Simulation summary

Q: What does RPBE ΔSCF on r²SCAN+rVV10 geometries give for a Cl atom (bonded to 3 Rh of the surface; one of 3 alike) of reacted PCl3 (split into P (on Rh) and 3 × Cl (on Rh)) on bare Rh(111) (coverage 1.01 per nm²) (remark: not checked against measurements; other products may be lower)?
A: The Cl 2p3/2 binding energy plus the adsorbate-free surface's work function minus the 2p3/2 binding energy of Cl bonded to P in gaseous PCl3 is -2.75 eV.